Within DFT-HSE06, MgTiIrRh in F-43m is found to have a Poisson's ratio (Hill average) of 0.258, a longitudinal speed of sound in a polycrystal of 5.831 km/s, a transverse speed of sound in a polycrystal of 3.328 km/s and an elastic Debye temperature of 453.1 K.
Within DFT-PBEsol, MgHfIr2 in Fm-3m, cubic is found to have a Poisson's ratio (Hill average) of 0.285, a longitudinal speed of sound in a polycrystal of 4.714 km/s, a transverse speed of sound in a polycrystal of 2.586 km/s and an elastic Debye temperature of 342.4 K.
La3GaO in Pm-3m, cubic was studied in DFT-PBEsol, where its Poisson's ratio (Hill average) equals 0.280, its longitudinal speed of sound in a polycrystal equals 4.292 km/s, its transverse speed of sound in a polycrystal equals 2.374 km/s and its elastic Debye temperature equals 272.5 K.
Within DFT-PBEsol, ZrTiSi in I4/mmm, tetragonal is found to have a Poisson's ratio (Hill average) of 0.288.
MnCoRuSn in Pmmm was studied in DFT-PBEsol, where its Poisson's ratio (Hill average) equals 0.306, its longitudinal speed of sound in a polycrystal equals 5.675 km/s, its transverse speed of sound in a polycrystal equals 3.002 km/s and its elastic Debye temperature equals 415.6 K.
Li6NO5I in F-43m, cubic was studied in vdW-DF2, where its Poisson's ratio (Hill average) equals 0.241, its longitudinal speed of sound in a polycrystal equals 5.881 km/s, its transverse speed of sound in a polycrystal equals 3.435 km/s and its elastic Debye temperature equals 503.8 K.
Within DFT (LDA), Cs2PdH6 in Fm-3m, cubic is found to have a Poisson's ratio (Hill average) of 0.347, a longitudinal speed of sound in a polycrystal of 2.483 km/s, a transverse speed of sound in a polycrystal of 1.201 km/s and an elastic Debye temperature of 152.6 K.
MoIr3 in Pm-3m, cubic was studied in PET-OMAD-S (machine-learned potential), where its Poisson's ratio (Hill average) equals 0.236, its longitudinal speed of sound in a polycrystal equals 5.661 km/s, its transverse speed of sound in a polycrystal equals 3.326 km/s and its elastic Debye temperature equals 453.1 K.
Within DFT-PBEsol, TaWSi2 in Amm2, orthorhombic is found to have a Poisson's ratio (Hill average) of 0.313, a longitudinal speed of sound in a polycrystal of 5.348 km/s, a transverse speed of sound in a polycrystal of 2.788 km/s and an elastic Debye temperature of 380.3 K.
Ba2GaTaO6 in Fm-3m was studied in DFT-PBEsol, where its Poisson's ratio (Hill average) equals 0.273, its longitudinal speed of sound in a polycrystal equals 6.035 km/s, its transverse speed of sound in a polycrystal equals 3.370 km/s and its elastic Debye temperature equals 475.5 K.
Within DFT-PBEsol, TiPtSi in F-43m, cubic is found to have a Poisson's ratio (Hill average) of 0.320, a longitudinal speed of sound in a polycrystal of 5.557 km/s, a transverse speed of sound in a polycrystal of 2.862 km/s and an elastic Debye temperature of 374.1 K.
antiperovskite Mg3NBi was studied in PET-OMAD-S (machine-learned potential), where its Poisson's ratio (Hill average) equals 0.219, its longitudinal speed of sound in a polycrystal equals 5.018 km/s, its transverse speed of sound in a polycrystal equals 3.010 km/s and its elastic Debye temperature equals 385.5 K.
zinc-blende BeSe in F-43m, cubic was studied in PET-OMAD-S (machine-learned potential), where its Poisson's ratio (Hill average) equals 0.223, its longitudinal speed of sound in a polycrystal equals 5.771 km/s, its transverse speed of sound in a polycrystal equals 3.444 km/s and its elastic Debye temperature equals 442.4 K.
Within DFT-r2SCAN, V2MoRu in Fm-3m, cubic is found to have a Poisson's ratio (Hill average) of 0.295, a longitudinal speed of sound in a polycrystal of 6.856 km/s, a transverse speed of sound in a polycrystal of 3.697 km/s and an elastic Debye temperature of 512.1 K.
LuScTi4Co6 in I4/mmm was studied in DFT-PBEsol, where its Poisson's ratio (Hill average) equals 0.348, its longitudinal speed of sound in a polycrystal equals 5.343 km/s, its transverse speed of sound in a polycrystal equals 2.580 km/s and its elastic Debye temperature equals 361.6 K.